First-principles data

GW (G0W0@r2SCAN) predicts that a neutral missing Ga atom in tetragonal Ga$_2$S$_2$Se in I4$_1$md, no. 109 (40-atom cell) has a calculated largest spacing between adjacent energy levels near the Fermi level of 2.023 eV and a calculated occupied-unoccupied gap of 2.023 eV.

DFT-PBEsol predicts that trigonal Hf$_3$NbMn$_8$ in P3m1, no. 156 has a D(E) averaged from about 0.4 eV below to about 0.4 eV above E$_F$ of 1.303 states/eV per atom, a spin polarization near E$_F$ of 8.73 % and a largest local magnetic moment (spin contribution) of 0.710 μB.

MS-B86bl predicts that cubic Ba$_2$TiNbO$_6$ in Fm$\bar{3}$m, no. 225 has a D(E) averaged from about 0.4 eV below to about 0.4 eV above E$_F$ of 0.223 states/eV per atom.

DFT-HSE06 predicts that a neutral Be-on-Al antisite defect in cubic Be$_4$CoAl in F$\bar{4}$3m, no. 216 (48-atom cell, from the pure elements) (remark: doubtful: it includes the strain energy of another functional's geometry) has an E$_f$ of 1.27 eV.

HLE17 gives the (001) face of monoclinic Ge$_2$Si in P2$_1$, no. 4 (11.7 Å film, hydrogen-capped) an ionization energy of 6.34 eV.

DFT-r2SCAN predicts that the (100) surface of La2Pd2Te in P4/mbm (3.9 Å film) (remark: doubtful: it includes the strain energy of another functional's geometry) has a surface energy σ of 0.95 J m⁻².

SOGGA predicts that a neutral Gd vacancy (site 2 of 2) in Gd2ZnO4 in C2/m (28-atom cell) has a net spin magnetisation per cell of 46 μB and a largest local magnetic moment (spin contribution) of 6.749 μB.

DFT-PBEsol predicts that vanadium incorporated on the In sublattice (site 2 of 2) in InSb-IV in Cmcm, no. 63 (1 in 12) has a lattice parameter a of 5.986 Å, a lattice parameter b of 6.144 Å, a unit cell dimension c of 17.31 Å, a ⟨d⟩ from the doped site to its 8 NNs of 3.052 Å and a relative variation of the volume per atom of -2.624 %.

DFT-HSE06 gives Ag incorporated on the Bi sublattice in hexagonal Bi$_2$Ge$_3$O$_9$ in P6$_3$/m, no. 176 (1 in 4) a lattice parameter a of 6.992 Å, a unit cell dimension c of 10.14 Å, a ⟨d⟩ from the doped site to its 3 NNs of 2.071 Å and a relative variation of the volume per atom of -0.482 %.

DFT-PBEsol gives the (001) face of orthorhombic FeCoNi$_3$ in Cmcm, no. 63 (13.9 Å film) a D(E) averaged from about 0.2 eV below to about 0.2 eV above E$_F$ of 0.978 states/eV per atom, a spin polarization near E$_F$ of -64.75 % and a largest local magnetic moment (spin contribution) of 3.001 μB.

DFT-HSE06 predicts that S incorporated on the P sublattice (site 3 of 3) in monoclinic Ga$_7$AlP$_3$As$_5$ in Cm, no. 8 (1 in 6) has a calculated largest spacing between adjacent energy levels near the Fermi level of 1.435 eV and a calculated occupied-unoccupied gap of 0.000 eV.

PET-MAD-S 1.6+D3(BJ) (machine-learned potential) gives a neutral Se interstitial in Hf2S3Se in Pm (24-atom cell, from the pure elements) an E$_f$ of 1.83 eV.

DFT (LDA) predicts that tetragonal PdTi$_2$Ge$_2$ in P4/mbm, no. 127 has a D(E) averaged from about 0.4 eV below to about 0.4 eV above E$_F$ of 0.709 states/eV per atom.

DFT (LDA) gives the (100) face of orthorhombic SrPd$_2$Sb in Pnma, no. 62 (11.6 Å film) (remark: doubtful: it includes the strain energy of another functional's geometry) a surface energy σ of 1.17 J m⁻².

PET-OMAD-S (machine-learned potential) predicts that a neutral Pd-on-Ta antisite in TaPd9Ga2 in P4/mmm (48-atom cell, from the pure elements) has an E$_f$ of 2.48 eV.

DFT-HSE06 predicts that the (110) surface of Ti3Cu2Ga in P4/mmm (3.9 Å film) has a calculated VBM–CBM gap of 0.00 eV.

r2SCAN-L predicts that orthorhombic AgAu$_2$Ge in Cmcm, no. 63 has a calculated VBM–CBM gap of 0.00 eV.

DFT-PBEsol predicts that the (10$\bar{1}$0) face of hexagonal CuIn in P6/mmm, no. 191 (15.3 Å film) (remark: doubtful) has a D(E) averaged from about 0.2 eV below to about 0.2 eV above E$_F$ of 0.374 states/eV per atom.

DFT-HSE06 gives the (100) face of tetragonal CaMgSi$_2$P$_4$ in I$\bar{4}$, no. 82 (6.3 Å film) a calculated lowest direct bandgap of 0.624 eV.

DFT (LDA) predicts that the (11$\bar{2}$0) face of rhombohedral Pt$_2$Cu$_3$Al$_2$ in R3m, no. 160 (5.5 Å film) has a work function φ of 4.55 eV.

r2SCAN+D3(BJ)-ATM+SOC gives orthorhombic AlIn$_2$Ga$_3$As$_2$Sb$_4$ in C222, no. 21 (remark: doubtful: it includes the strain energy of another functional's geometry) an energy relative to the composition-weighted average of In$_3$Ga$_3$As$_2$Sb$_4$ and Al$_3$Ga$_3$As$_2$Sb$_4$ in their C222 forms of 7.828 meV atom⁻¹.

SOGGA predicts that orthorhombic YRhZn$_2$Cd$_2$ in Imm2, no. 44 (remark: doubtful: the cell and its end members may not have kept one structure) has an energy relative to the composition-weighted average of YRhZn$_4$ and YRhCd$_4$ in their F$\bar{4}$3m forms of 40.66 meV atom⁻¹.

DFT-HSE06 gives Nb substituting for Al in AgAlO2 in Pna21 (1 in 8) (remark: doubtful: it includes the strain energy of another functional's geometry) a substitution energy of 2.15 eV.

DFT-PBEsol predicts that Ta incorporated on the Ti sublattice in D022 TiAl$_3$ (1 in 9) has a D(E) averaged from about 0.4 eV below to about 0.4 eV above E$_F$ of 0.419 states/eV per atom.

r2SCAN+rVV10 gives the (100) surface of CoBaTe2O8 in C2/m (4.2 Å film) a calculated VBM–CBM gap of 0.26 eV.

HISS+SOC gives the (100) face of orthorhombic Sc$_3$Pt$_2$Al in Immm, no. 71 (5.3 Å film) (remark: doubtful: it includes the strain energy of another functional's geometry) a surface energy σ of 1.56 J m⁻².

vdW-DF-cx gives A15 Mo$_3$Si in Pm$\bar{3}$n, no. 223 a D(E) averaged from about 0.4 eV below to about 0.4 eV above E$_F$ of 0.488 states/eV per atom.

BLYP predicts that cubic SrY$_2$O$_4$ in Fd$\bar{3}$m, no. 227 has a conduction-band effective mass of 0.44 m₀.

PET-OMAD-S (machine-learned potential) predicts that orthorhombic TaRh$_2$ in Pnma, no. 62 has a volume of 14.8 Å3/atom.

DFT-r2SCAN predicts that the (010) face of monoclinic BaSbAs in P2$_1$/m, no. 11 (8.5 Å film) has a surface energy σ of 0.38 J m⁻².

DFT-r2SCAN gives Al substituting for Cd (site 5 of 7) in Cd7STe6 in R3m (1 in 21) (remark: doubtful) a net spin magnetisation per cell of 0.464 μB and a largest local magnetic moment (spin contribution) of 0.034 μB.

DFT (LDA) gives rhombohedral Bi$_2$Se$_3$ a calculated largest spacing between adjacent energy levels near the Fermi level of 0.290 eV and a calculated occupied-unoccupied gap of 0.290 eV. In the lab, it shows a band gap of 0.28 eV (tetradymite type).